According to PBEsol, the (001) face of SnGeSi [C2/m] (10.7 Å layer with hydrogen surface passivation) has a distance between the film's outermost nuclei other than H of 9.040 Å and a shortest distance between two atoms other than H of 2.354 Å.

According to PBEsol, the (11-20) face of Si2GeSn [R3m] (10.2 Å layer with hydrogen surface passivation) has a distance between the film's outermost nuclei other than H of 8.502 Å and a shortest distance between two atoms other than H of 2.365 Å.

At the PBE level, the (11-20) surface of SnGe4Si [P3m1] (6.2 Å film, hydrogen-capped) shows a distance between the film's outermost nuclei other than H of 4.375 Å and a shortest distance between two atoms other than H of 2.409 Å.

According to PBEsol, the (110) surface of diamond cubic Si [Fd-3m] (7.7 Å film, hydrogen-capped) has a distance between the film's outermost nuclei other than H of 5.731 Å and a shortest distance between two atoms other than H of 2.343 Å.

According to PBE, the (11-20) face of GeSi5 [P3m1] (5.9 Å layer with hydrogen surface passivation) has a distance between the film's outermost nuclei other than H of 3.933 Å and a shortest distance between two atoms other than H of 2.353 Å.

At the PBE level, the (001) face of GeSi3 [C2/m] (20.0 Å layer with hydrogen surface passivation) shows a distance between the film's outermost nuclei other than H of 18.75 Å and a shortest distance between two atoms other than H of 2.372 Å.

According to PBEsol, the (11-20) face of SnSiGe2 [P3m1] (4.1 Å layer with hydrogen surface passivation) has a distance between the film's outermost nuclei other than H of 2.185 Å and a shortest distance between two atoms other than H of 2.386 Å.

At the PBEsol level, the (001) surface of SiGe [C2/m] (6.7 Å film, hydrogen-capped) shows a distance between the film's outermost nuclei other than H of 6.491 Å and a shortest distance between two atoms other than H of 2.348 Å.

According to PBE, the (110) face of alpha-Sn (14.1 Å layer with hydrogen surface passivation) has a distance between the film's outermost nuclei other than H of 11.63 Å and a shortest distance between two atoms other than H of 2.852 Å.

According to PBE, the (001) face of Sn2GeSi [C2/m] (15.0 Å layer with hydrogen surface passivation) has a distance between the film's outermost nuclei other than H of 13.11 Å and a shortest distance between two atoms other than H of 2.457 Å.

At the PBEsol level, the (110) face of zinc-blende SnC (10.7 Å layer with hydrogen surface passivation) shows a distance between the film's outermost nuclei other than H of 8.878 Å and a shortest distance between two atoms other than H of 2.155 Å.

According to r2SCAN, the (10-10) face of 2H-SiC (13.4 Å layer with hydrogen surface passivation) has a distance between the film's outermost nuclei other than H of 11.49 Å and a shortest distance between two atoms other than H of 1.869 Å.

According to PBE, the (11-20) face of SnSi2 [P3m1] (4.1 Å layer with hydrogen surface passivation) has a distance between the film's outermost nuclei other than H of 2.240 Å and a shortest distance between two atoms other than H of 2.355 Å.

At the r2SCAN level, the (11-20) face of SnSi3 [P3m1] (8.0 Å layer with hydrogen surface passivation) shows a distance between the film's outermost nuclei other than H of 6.317 Å and a shortest distance between two atoms other than H of 2.358 Å.

At the r2SCAN level, the (0001) surface of 4H diamond (C) [P63/mmc] (12.4 Å film, hydrogen-capped) shows a distance between the film's outermost nuclei other than H of 10.82 Å and a shortest distance between two atoms other than H of 1.530 Å.

At the LDA level, the (10-10) surface of Ge3Si [P63mc] (3.4 Å film, hydrogen-capped) shows a distance between the film's outermost nuclei other than H of 2.220 Å and a shortest distance between two atoms other than H of 2.361 Å.

According to PBEsol, the (100) surface of SnSi2Ge3 [I-4m2] (6.1 Å film, hydrogen-capped) has a distance between the film's outermost nuclei other than H of 4.139 Å and a shortest distance between two atoms other than H of 2.384 Å.

According to PBEsol, the (11-20) surface of Si3GeSn2 [P3m1] (8.3 Å film, hydrogen-capped) has a distance between the film's outermost nuclei other than H of 6.359 Å and a shortest distance between two atoms other than H of 2.340 Å.

At the PBE level, the (11-20) face of SnGe3 [P3m1] (4.2 Å layer with hydrogen surface passivation) shows a distance between the film's outermost nuclei other than H of 2.164 Å and a shortest distance between two atoms other than H of 2.455 Å.

According to PBE, the (0001) face of hexagonal-diamond Ge [P63/mmc] (13.4 Å layer with hydrogen surface passivation) has a distance between the film's outermost nuclei other than H of 10.77 Å and a shortest distance between two atoms other than H of 2.476 Å.

According to r2SCAN, the (100) surface of SiGe5 [I-4m2] (6.0 Å film, hydrogen-capped) has a distance between the film's outermost nuclei other than H of 3.938 Å and a shortest distance between two atoms other than H of 2.384 Å.

At the PBE level, the (100) surface of SiSn [Pmm2] (10.7 Å film, hydrogen-capped) shows a distance between the film's outermost nuclei other than H of 8.869 Å and a shortest distance between two atoms other than H of 2.357 Å.

According to PBE, the (100) face of Ge4Si [C2/m] (17.4 Å layer with hydrogen surface passivation) has a distance between the film's outermost nuclei other than H of 16.21 Å and a shortest distance between two atoms other than H of 2.419 Å.

According to PBEsol, the (0001) face of SnGe [R-3m] (7.1 Å layer with hydrogen surface passivation) has a distance between the film's outermost nuclei other than H of 4.125 Å and a shortest distance between two atoms other than H of 2.448 Å.